First-principles data

r2SCAN predicts that Y4IrCu3 in Pmm2 has a ρ × λ (worst axis) of 49.2 ×10⁻¹⁶ Ω m².
r2SCAN predicts that Cs2InF6 in P63mc, hexagonal has a site-resolved magnetic moment (In) of 0.06 μB.
r2SCAN with spin–orbit coupling predicts that KNa3WO5 in C2/m has a spin splitting of the valence band of 0.00 meV, a spin-splitting coefficient α_VB of 0.00 eV Å, an energy separation of the spin-split conduction bands of 0.00 meV and a spin-splitting parameter α of the conduction band of 0.00 eV Å.
r2SCAN predicts that OsSe2 in Pa-3 has a L* of 74, an a* (CIELAB colour) of -3, a b* coordinate in CIELAB colour space of 1 and a C*_ab of 3.